formula & symmetry & functional & ΔE$_{f}$ [eV atom⁻¹] & observed \\
\hline
Ni$_{5}$As$_{2}$ & Ibam & PBEsol & -0.27 & Ni5As2 (P63cm): formation enthalpy -251.1 kJ/mol, or -0.37178 eV/atom (single crystal, 298.15 K) \\
Ba$_{3}$SrSn$_{2}$Te$_{6}$ & P1 & PET-MAD-S 1.6 (machine-learned potential) & -1.47 & - \\